DFT results

C7H12Ag3N3O6S (P-1); HSE06; calculated band gap 3.84 eV
AuCs₂Br₄ (P4/mmm, tetragonal); HSE06; calculated band gap 1.40 eV
CdKAsF₆ (P312, trigonal); HSE06; calculated band gap 5.64 eV
AuCo₂Sc₄ (R3̄m, rhombohedral); r2SCAN; calculated band gap 0.00 eV